- Al (Fm-3m), N at a vacancy trap site, N coordinated by 4 Al: r2SCAN+rVV10 on rescaled r2SCAN geometries (remark: not checked against measurements; a site further from the vacancy may bind it more) interstitial N–vacancy binding energy without zero-point correction (positive = attractive) -0.01 eV, zero-point-corrected vacancy binding energy E$_{bind}$ of interstitial N (ZPE from r2SCAN, positive when binding is favorable) -0.01 eV